Within HSE06, S_Se adjacent to V_Se in the same Se plane, free-standing 2H-WSe₂ single layer (remark: not checked against measurements) is found to have a binding energy (positive means attraction) for neutral defects of -0.01 eV.